DFT results

Q: What does r2SCAN+rVV10 give for HgCdS2 (space group R-3m)?
A: The V/N is 25.9 Å^3/atom.